Computed values

amorphous ternary oxide containing gallium and zinc in a mole ratio of 5 to 1, Ga atom (bonded to 4 O at 1.81 to 1.86 Å) (the higher in coupling of 2 such), no defects, quench #5
functional: r²SCAN with semicore states
remark: such values missed their lab check; a learned potential made the glass
⁷¹Ga C_Q: 17.5 MHz

amorphous phase of In-Ga-Zn-O with 2:3:1 cation stoichiometry, Ga atom (bonded to 4 O; 3.50 Å from the defect) at interstitial H (charge +1; as a hydroxyl; nearest metals Ga at 2.4 Å, Ga at 2.5 Å, In at 2.7 Å, Ga at 2.9 Å and Ga at 3.0 Å)
functional: HSE06 on r²SCAN geometries
remark: such values missed their lab check; a learned potential made the glass
⁷¹Ga C_Q: 8.9 MHz